Sr₂Pd₅P₂ (space group P4/mmm), La substituting for Sr (LaSr) (16-fold site), 1/8 substitution by DFT-HSE06 => density of states within about 0.4 eV of the Fermi level 0.261 states/eV per atom
ordered TiPdIn₀.₅Ga₀.₅ (space group P-6m2), neutral antisite Ga on the In sublattice (GaIn), 36-atom supercell by DFT-PBEsol => density of states within about 0.4 eV of the Fermi level 0.719 states/eV per atom
MoMnNi₁₄ (space group P4/mmm), Cu substituting for Ni (CuNi) (site 1 of 5), 1/28 substitution by DFT-r2SCAN => density of states within about 0.4 eV of the Fermi level 0.986 states/eV per atom, spin polarisation near the Fermi level -47.60 %, net spin moment of the cell 21.54 μB, largest spin moment on one atom 3.752 μB
NbMnRh₆ (space group P4/mmm), neutral antisite Rh on the Mn sublattice (RhMn), 32-atom supercell by r2SCAN+rVV10 => density of states within about 0.4 eV of the Fermi level 0.883 states/eV per atom, spin polarisation near the Fermi level 11.75 %, net spin moment of the cell 12.77 μB, largest spin moment on one atom 4.006 μB
Y₃RhGa₃Si₂ (space group P31m) by DFT-HSE06 => density of states within about 0.4 eV of the Fermi level 0.214 states/eV per atom
Ag₂CuAl₉ (space group P-3), neutral antisite Cu on the Ag sublattice (CuAg), 36-atom supercell by HSE12s => density of states within about 0.4 eV of the Fermi level 0.302 states/eV per atom
RuNi3Al4 (space group P4/mmm) by DFT-PBEsol => density of states within about 0.4 eV of the Fermi level 0.456 states/eV per atom
Co₂AlSi₂ (space group P-3m1), Pt substituting for Al (PtAl), 1/6 substitution by DFT (LDA) => density of states within about 0.4 eV of the Fermi level 0.451 states/eV per atom
Nb₄ZnAlC₂ (space group P-6m2), neutral antisite Zn on the C sublattice (ZnC), 32-atom supercell by DFT-PBEsol => density of states within about 0.4 eV of the Fermi level 0.461 states/eV per atom
Zr₂PtGe₂ (space group P4/mbm), neutral vacant Pt site (VPt), 30-atom supercell by revTPSS (remark: doubtful: the average over energy may be far from the value at the Fermi level itself, and can even change the other way) => density of states within about 0.4 eV of the Fermi level 0.524 states/eV per atom
Nb2AlC MAX phase (space group P63/mmc), Se substituting for C, 1 in 8 by DFT-PBEsol => density of states within about 0.4 eV of the Fermi level 0.418 states/eV per atom
BaIrGa₂ (space group P6₃/mmc), neutral vacant Ba site (VBa), 32-atom supercell by MS1 => density of states within about 0.4 eV of the Fermi level 0.576 states/eV per atom